DFT results

rhombohedral RaSiO3 (space group R-3m, No. 166) / r2SCAN / magnetic moment: 0.0 μ_B/atom
rhombohedral mercury indium selenide Hg3In2Se6 (space group R3, No. 146) / r2SCAN+rVV10 / magnetic moment: 0.0 μ_B/atom